Simulation summary

According to DFT (LDA), ZrRhCo4 in F-43m has a net magnetization of 0.99 μB/atom. At the r2SCAN+D3(BJ)+SOC level, WTa2S5Te in No. 156 shows a calculated E_gap of 0.00 eV. According to DFT (LDA), SnPt3Se8 in No. 12 (remark: doubtful: it includes the strain energy of another functional's geometry) has an E_f of -0.39 eV atom⁻¹. According to vdW-DF2, TaTiSi in No. 139 has an atomic volume of 16.5 Å³ per atom. According to hybrid DFT (HSE06), FeCo2PtN in P4/mmm has a calculated E_gap of 0.00 eV. According to DFT (r2SCAN), Ti3RuPt2Fe3Al3 in No. 44 (remark: doubtful) has an E_f of -0.71 eV atom⁻¹. According to DFT (LDA), SrPdGe3 in No. 107 has an E_f of -0.64 eV atom⁻¹. According to DFT (r2SCAN), Mg2SeTe in No. 122 has a G_VRH of 15.76 GPa, a VRH-averaged elastic modulus E of 42.20 GPa, an elastic tensor component C11 of 55.88 GPa, an elastic tensor component C12 of 37.61 GPa and an elastic tensor component C13 of 37.64 GPa. At the AM05 level, BaSiSe3 in No. 12 (remark: doubtful: it includes the strain energy of another functional's geometry) shows an E_f of -1.13 eV atom⁻¹. At the DFT (PBEsol) level, Sr2TiPbO6 in No. 225 shows a CBM effective mass of 0.38 m_0. According to hybrid DFT (HSE06), CsRb2TlCl4 in No. 10 (remark: without LO-TO splitting) has a highest Γ-point phonon frequency of 146 cm^-1. According to DFT (PBEsol), AlB4As5 in R3m (remark: without LO-TO splitting) has a highest Γ-point phonon frequency of 680 cm^-1. According to DFT (LDA), Hf2TaSe4Te2 in No. 156 (ε_[1-100] = +1%, uniaxial) has a mean density of states in a window of roughly ±0.2 eV centred on E_F of 0.397 states/eV per atom. According to DFT (PBEsol), Li2Sc2Se3Te in C2 (remark: without LO-TO splitting) has a highest Γ-point phonon frequency of 314 cm^-1. According to DFT (PBEsol), MgHg3RhNi in C2/m has an incompressibility of 98 GPa. At the hybrid DFT (HSE06) level, Sc2SnSe in No. 166 shows a mean density of states in a window of roughly ±0.2 eV centred on E_F of 0.629 states/eV per atom and a ⟨v_F⟩ of 3.397 10⁵ m/s.